## PtKO₃ (111) [Pn3̄, no. 201]
r2SCAN results
surface energy: 1.09 J/m²